Simulation summary

Li2NiO2, (0001) film, about 10 Å thick by PBEsol → lattice constant a 3.102 Å, average nearest-neighbour interatomic distance 1.933 Å, geometric thickness (center to center of the outermost atoms) 8.395 Å
V2PdAg (space group C2/m) by r2SCAN → lattice constant a 5.322 Å, unit cell dimension b 5.331 Å, length of lattice vector c 4.074 Å, calculated density 9.084 g/cm³, average nearest-neighbour interatomic distance 2.661 Å, average distance d_avg from Ag to the 12 nearest atoms 2.737 Å
ordered Ta₀.₂₅Nb₀.₇₅Ru (space group P4/mmm, tetragonal) by r2SCAN → lattice constant a 3.048 Å, length of lattice vector c 13.65 Å, calculated density 11.31 g/cm³, average nearest-neighbour interatomic distance 2.710 Å, shortest interatomic distance 2.668 Å
strontium tin oxide (space group Imma, orthorhombic), Ge dopant on a Sn site (Ge_Sn), 1 in 6 by r2SCAN → lattice constant a 5.665 Å, unit cell dimension b 7.982 Å, length of lattice vector c 5.706 Å, average distance from the dopant site to its 6 nearest neighbors 1.932 Å, atomic volume change ΔΩ/Ω0 -2.737 %
BaPtSn₃ (space group Fmm2, orthorhombic) by r2SCAN → lattice constant a 6.983 Å, unit cell dimension b 6.996 Å, length of lattice vector c 11.12 Å, calculated density 8.419 g/cm³, average nearest-neighbour interatomic distance 2.863 Å, average distance d_avg from Ba to the 17 nearest atoms 3.744 Å
ScHf₂Pt₉ (space group P4/mmm, tetragonal) by r2SCAN → lattice constant a 3.998 Å, length of lattice vector c 11.99 Å
Ga2Al4P5As (space group Cm), Pb substituting for Al (site 3 of 4), 1 in 12 by r2SCAN → lattice constant a 12.99 Å, unit cell dimension b 3.921 Å, length of lattice vector c 11.09 Å, average distance from the dopant site to its 4 nearest neighbors 2.680 Å, atomic volume change ΔΩ/Ω0 2.303 %
SrCuTaS₄ (space group P2₁/m, monoclinic) by HSE06 → lattice constant a 5.713 Å, unit cell dimension b 8.867 Å, length of lattice vector c 7.682 Å
Zr₁₀Si₇ (space group P3̄1m, trigonal) by r2SCAN → lattice constant a 8.101 Å, length of lattice vector c 5.664 Å
RbCa2Cl5 (space group Immm) by HSE06 → lattice constant a 4.275 Å, unit cell dimension b 7.019 Å, length of lattice vector c 14.78 Å
GdPd₂Ga₃ (space group P6/mmm, hexagonal) by PBEsol → lattice constant a 5.295 Å, length of lattice vector c 4.232 Å, calculated density 9.362 g/cm³, average nearest-neighbour interatomic distance 2.685 Å, average distance d_avg from Ga to the 8 nearest atoms 2.629 Å
TaPtSe₂Te₂ (space group Pm, monoclinic) by r2SCAN+D3(BJ) → lattice constant a 6.247 Å, unit cell dimension b 3.685 Å, length of lattice vector c 6.440 Å, calculated density 8.840 g/cm³, average nearest-neighbour interatomic distance 2.584 Å, angle between the a and c axes of the conventional cell 91.03 deg
Ba2LaAu (space group P4mm) by r2SCAN → lattice constant a 3.979 Å, length of lattice vector c 10.82 Å, calculated density 5.918 g/cm³, average nearest-neighbour interatomic distance 3.454 Å, shortest interatomic distance 3.141 Å
Sn5Ge4Si (space group C2), Pb substituting for Sn (site 4 of 5), 1 in 15 by r2SCAN → lattice constant a 6.098 Å, unit cell dimension b 30.73 Å, length of lattice vector c 4.312 Å, average distance from the dopant site to its 4 nearest neighbors 2.712 Å, atomic volume change ΔΩ/Ω0 0.671 %
YAlO3 (space group Pnma), Ti substituting for Al, 1 in 8 by HSE06 → lattice constant a 5.389 Å, unit cell dimension b 7.381 Å, length of lattice vector c 5.191 Å, average distance from the dopant site to its 6 nearest neighbors 2.007 Å, atomic volume change ΔΩ/Ω0 1.938 %
In₆NPAs₄ (space group C2, monoclinic) by r2SCAN → lattice constant a 5.903 Å, unit cell dimension b 17.51 Å, length of lattice vector c 5.896 Å
Ni2V2O7 (space group C2/m), N substituting for O (2-fold site), 1 in 21 by r2SCAN → lattice constant a 6.187 Å, unit cell dimension b 8.515 Å, length of lattice vector c 4.919 Å, average distance from the dopant site to its 2 nearest neighbors 1.707 Å, atomic volume change ΔΩ/Ω0 -0.612 %
Nb6CN5 (space group P-6m2), P substituting for N (site 2 of 3), 1 in 20 by r2SCAN → lattice constant a 2.990 Å, length of lattice vector c 17.34 Å, average distance from the dopant site to its 6 nearest neighbors 2.349 Å, atomic volume change ΔΩ/Ω0 2.040 %
thoreaulite (Ta₂SnO₆) by r2SCAN → lattice constant a 17.26 Å, unit cell dimension b 4.871 Å, length of lattice vector c 5.556 Å
ordered Sn₀.₅Ge₀.₂₅Si₀.₂₅ (space group P6₃mc, hexagonal), In dopant on a Sn site (In_Sn) (next to 1 Ge and 3 Sn), 1 in 16 by r2SCAN → lattice constant a 4.236 Å, length of lattice vector c 14.35 Å, average distance from the dopant site to its 4 nearest neighbors 2.694 Å, atomic volume change ΔΩ/Ω0 -0.418 %
Ca₂YAu₂AgIn₃ (space group Cm, monoclinic) by r2SCAN → lattice constant a 7.978 Å, unit cell dimension b 13.76 Å, length of lattice vector c 3.821 Å
MgGa₂Te₄ (space group I4̄, tetragonal), Sb dopant on a Te site (Sb_Te), 1 in 20 by r2SCAN → lattice constant a 6.213 Å, length of lattice vector c 11.82 Å, average distance from the dopant site to its 3 nearest neighbors 2.691 Å, atomic volume change ΔΩ/Ω0 -0.230 %
ordered Cd₀.₂Hg₀.₈Te (space group I4̄, tetragonal), As dopant on a Te site (As_Te) (next to 4 Hg), 1 in 15 by r2SCAN → lattice constant a 10.33 Å, length of lattice vector c 6.518 Å, average distance from the dopant site to its 4 nearest neighbors 2.573 Å, atomic volume change ΔΩ/Ω0 -2.021 %
NbSiSb (space group P4/nmm, tetragonal), Ga dopant on a Sb site (Ga_Sb), 1 in 8 by r2SCAN → lattice constant a 3.626 Å, length of lattice vector c 8.240 Å, average distance from the dopant site to its 9 nearest neighbors 2.993 Å, atomic volume change ΔΩ/Ω0 -1.271 %